First-principles data

Within DFT (r2SCAN), Hf4 Ir3 Mn1 [I4/mmm, No. 139] is found to have a σ<sub>abs</sub>/V for a small spherical nanoparticle in water at λ = 400–700 nm of 12 μm²/μm³ and a σ<sub>abs</sub>/V for a small spherical nanoparticle in water at λ = 700–1350 nm of 6.2 μm²/μm³.